Computed values

Within DFT (PBEsol), intermetallic Ti2CoAl3 in No. 65 is found to have a density of electronic states g(E) within roughly 0.2 eV on either side of the Fermi level of 0.904 states/eV per atom, a spin polarisation near the Fermi level of -15.74 %, a largest local magnetic moment (spin contribution) of 0.752 μB, a MCA energy (positive for easy-axis anisotropy) of 0.009 meV per atom, an E_MCA/V (easy axis positive) of 0.104 MJ/m³ and an orbital moment m_orb of the most strongly magnetic element of 0.057 μB.

Within HSE12, Pt7Ni5 in Pmm2 (+2% biaxial strain in the (010) plane, other dimensions held) is found to have a density of electronic states g(E) within roughly 0.4 eV on either side of the Fermi level of 0.312 states/eV per atom, a spin polarisation near the Fermi level of -9.51 % and a largest local magnetic moment (spin contribution) of 1.466 μB.

Within DFT (PBEsol), AgAlSTe in No. 24 is found to have a mean atomic volume of 24.9 Å3/atom.

intermetallic Hf2MnCo3 in No. 166 ((0001) biaxial strain, ε = -1.5%) was studied in DFT-LDA, where its net magnetization equals 0.25 μB per atom.

zinc-blende SnC in F-43m was studied in DFT (PBEsol), where its ΔE relative to P3m1 equals 1.60 meV per atom.

Hf3Cu4SiGe in No. 174 was studied in r2SCAN meta-GGA, where its mean atomic volume equals 15.1 Å3/atom.

Within DFT (PBEsol), intermetallic EuMg2Au2 in No. 139 is found to have a net magnetization of 1.41 μB per atom.

the indium tin chromium chloride InSnCrCl6 in No. 143 (+4.5% [1-100]/[11-20] shear strain) was studied in r2SCAN+rVV10 (remark: doubtful), where its CBM effective mass equals 1.73 mₑ.